First-principles data

At the r²SCAN+SOC level, InGaCrAlO6 [R3] shows a net moment of 0.30 μB/atom. According to LDA, FePt3 [I4/mmm] has a net moment of 0.94 μB/atom. Experiment gives FePt3 (disordered, Fm-3m) a saturation moment per atom of 1 μB (disordered by plastic deformation, 24.9 at.% Fe).